## H2O2 adsorbed on Rh(111) precovered with 9.9 CO per nm², 1.01 nm² cell
rev-vdW-DF2 results
remark: this method missed its lab check on clean surfaces
adsorption energy E_ads (negative = bound): -0.69 eV

## SiH4 adsorbed on Si-terminated PtSi(011) (axes b < a < c) precovered with 3.8 CH3 per nm², A = 1.58 nm²
optB88-vdW//rev-vdW-DF2 results
remark: the same calculation in rev-vdW-DF2 missed its lab check on clean surfaces
adsorption energy E_ads (negative = bound): -0.34 eV
adsorption energy difference from the bare surface (positive if weaker): -0.06 eV